Computed values

Compound	Symmetry	Theory	Result
Rb2Zn(H2P2O7)2·2H2O	P-1	DFT (r2SCAN)	1D u_rms(Rb) at 298 K 0.160 Å; 1D u_rms(Zn) at 298 K 0.116 Å; 1D u_rms(H) at 298 K 0.177 Å; 1D u_rms(P) at 298 K 0.113 Å; 1D u_rms(O) at 298 K 0.143 Å
EuSn	Cmcm	DFT (r2SCAN)	1D u_rms(Eu) at 298 K 0.108 Å; 1D u_rms(Sn) at 298 K 0.105 Å
CdSb2	I4122	r2SCAN+rVV10	1D u_rms(Cd) at 298 K 0.160 Å; 1D u_rms(Sb) at 298 K 0.119 Å
SmNiIn	P-62m	DFT (r2SCAN)	1D u_rms(Sm) at 298 K 0.093 Å; 1D u_rms(Ni) at 298 K 0.103 Å; 1D u_rms(In) at 298 K 0.092 Å
CaTa2O6	C2/m	DFT (r2SCAN)	1D u_rms(Ca) at 298 K 0.089 Å; 1D u_rms(Ta) at 298 K 0.062 Å; 1D u_rms(O) at 298 K 0.088 Å
Zn3TeSe2	Cc	r2SCAN+rVV10	1D u_rms(Zn) at 298 K 0.116 Å; 1D u_rms(Te) at 298 K 0.100 Å; 1D u_rms(Se) at 298 K 0.099 Å
CaLaNS	R3m	DFT (r2SCAN)	1D u_rms(Ca) at 298 K 0.096 Å; 1D u_rms(La) at 298 K 0.074 Å; 1D u_rms(N) at 298 K 0.097 Å; 1D u_rms(S) at 298 K 0.086 Å
Ba2AgAs	Fm-3m	r2SCAN+rVV10	1D u_rms(Ba) at 298 K 0.125 Å; 1D u_rms(Ag) at 298 K 0.158 Å; 1D u_rms(As) at 298 K 0.116 Å
ordered Cd0.5Zn0.5S	Pna21	DFT (r2SCAN)	1D u_rms(Cd) at 298 K 0.121 Å; 1D u_rms(Zn) at 298 K 0.111 Å; 1D u_rms(S) at 298 K 0.103 Å
BaAuSF	Cmme	DFT (r2SCAN)	1D u_rms(Ba) at 298 K 0.102 Å; 1D u_rms(Au) at 298 K 0.122 Å; 1D u_rms(S) at 298 K 0.117 Å; 1D u_rms(F) at 298 K 0.116 Å
KGdTe4	P4/nbm	r2SCAN+rVV10	1D u_rms(K) at 298 K 0.155 Å; 1D u_rms(Gd) at 298 K 0.110 Å; 1D u_rms(Te) at 298 K 0.119 Å
arsenopyrite-type RuSbTe	P21/c	DFT (r2SCAN)	1D u_rms(Ru) at 298 K 0.057 Å; 1D u_rms(Sb) at 298 K 0.065 Å; 1D u_rms(Te) at 298 K 0.062 Å
CoPS	Pbca	DFT (r2SCAN)	1D u_rms(Co) at 298 K 0.051 Å; 1D u_rms(P) at 298 K 0.057 Å; 1D u_rms(S) at 298 K 0.057 Å
CuAu-type CuInTe2	-	r2SCAN+rVV10	1D u_rms(Cu) at 298 K 0.138 Å; 1D u_rms(In) at 298 K 0.119 Å; 1D u_rms(Te) at 298 K 0.111 Å
BaWO4-II	-	DFT (r2SCAN)	1D u_rms(Ba) at 298 K 0.097 Å; 1D u_rms(W) at 298 K 0.075 Å; 1D u_rms(O) at 298 K 0.105 Å
La4N2Te2Se	C2/m	r2SCAN+rVV10	1D u_rms(La) at 298 K 0.087 Å; 1D u_rms(N) at 298 K 0.093 Å; 1D u_rms(Te) at 298 K 0.102 Å; 1D u_rms(Se) at 298 K 0.092 Å
β-TiBr3	P63/mcm	r2SCAN+U+rVV10	1D u_rms(Ti) at 298 K 0.139 Å; 1D u_rms(Br) at 298 K 0.158 Å
hexagonal La2O2S	P-3m1	DFT (r2SCAN)	1D u_rms(La) at 298 K 0.069 Å; 1D u_rms(O) at 298 K 0.085 Å; 1D u_rms(S) at 298 K 0.083 Å
RbCaBr3	Pnma	r2SCAN+rVV10	1D u_rms(Rb) at 298 K 0.193 Å; 1D u_rms(Ca) at 298 K 0.130 Å; 1D u_rms(Br) at 298 K 0.177 Å
SrCuSbSe3	P21/m	r2SCAN+rVV10	1D u_rms(Sr) at 298 K 0.118 Å; 1D u_rms(Cu) at 298 K 0.145 Å; 1D u_rms(Sb) at 298 K 0.128 Å; 1D u_rms(Se) at 298 K 0.114 Å
VBSe3	R-3	r2SCAN+rVV10	1D u_rms(V) at 298 K 0.093 Å; 1D u_rms(B) at 298 K 0.094 Å; 1D u_rms(Se) at 298 K 0.089 Å
SrCo6O11	P63/mmc	r2SCAN+U	1D u_rms(Sr) at 298 K 0.077 Å; 1D u_rms(Co) at 298 K 0.054 Å; 1D u_rms(O) at 298 K 0.065 Å
Ag6RhF12	R-3	DFT (r2SCAN)	1D u_rms(Ag) at 298 K 0.130 Å; 1D u_rms(Rh) at 298 K 0.106 Å; 1D u_rms(F) at 298 K 0.162 Å
Ba2In2O5	Pmm2	DFT (r2SCAN)	1D u_rms(Ba) at 298 K 0.087 Å; 1D u_rms(In) at 298 K 0.082 Å; 1D u_rms(O) at 298 K 0.105 Å